Simulation summary

r2SCAN gives orthorhombic Ba3B2As4 (space group P2_12_12_1, no. 19) (under 8 GPa pressure) a harmonic average of the effective mass of holes over crystal directions of 1.392 m_e. r2SCAN gives cubic perovskite CaHfO3 (under 8 GPa pressure) (remark: doubtful) a harmonic average of the effective mass of holes over crystal directions of 1.232 m_e. PET-OMAD-S (machine-learned potential) gives orthorhombic ordered Nb0.75Ta0.25O2 (space group C222, no. 21) (under 16 GPa pressure) a volume per atom of 10.9 Å3/atom. PBE gives trigonal CdZn2Se3 (space group P3m1, no. 156) (+1.5% strain applied along the [11-20] axis) a wavenumber of the lowest-lying optical phonon at the Brillouin zone centre (negative if imaginary) of 25.62 cm⁻¹.